DFT results

compound  symmetry  case  functional  energy of substitution [eV]
SrCu2Sb2  Cmme, no. 67  Pd_Cu (5-fold site), 1-in-12 replacement  DFT (PBE)  -0.80
Al4Te2SeS  Pm, no. 6  P_S, 1-in-4 replacement  DFT (PBE)  1.74